Simulation summary

zinc-blende InP (F-43m), Be on In's site next to O on P's site, charge 0, C3v symmetry by HSE06 at r²SCAN's lattice → average distance between the defect Be and its 3 neighbouring P atoms in a supercell of 64 lattice sites sampled at a single k-point 2.169 Å, average distance between the defect O and its 3 neighbouring In atoms in a supercell of 64 lattice sites sampled at a single k-point 2.188 Å